{"formula": "amorphous SiO₂ after drying, with 1.4 free OH/nm² and exposed, strained Si centers", "case": "surface O atom (bonded to H and Si, and to Hf of the adsorbate; 0.3 Å below the adsorbate-free surface's top heavy atom) beside intact adsorbed HfBr4, coverage 0.69 per nm²", "xc": "r²SCAN on r²SCAN+rVV10 geometries", "remark": "one small patch, and a learned potential made the glass; the surface is metastable, as it has a lower form; at best metastable, as a reacted form is lower", "ground-state QTAIM charge of O [e]": -1.47, "Bader charge on O in the core-hole state, including the charge of the hole [e]": -1.07}
{"formula": "bare monoclinic HfO2(-111)", "case": "surface O atom (bonded to 3 Hf; 1.0 Å below the surface's top heavy atom; one of 6 alike)", "xc": "r²SCAN on r²SCAN+rVV10 geometries", "ground-state QTAIM charge of O [e]": -1.31, "Bader charge on O in the core-hole state, including the charge of the hole [e]": -0.79, "full span of initial-state O 1s XPS shifts within the set of like atoms (highest − lowest) [eV]": 0.24}